First-principles data

We ran SevenNet-l3i5 (machine-learned potential) on Au3Ag2In(11-20) surface (space group #187) (8.9 Å thin film) and found that its specific surface energy is 0.60 J/m².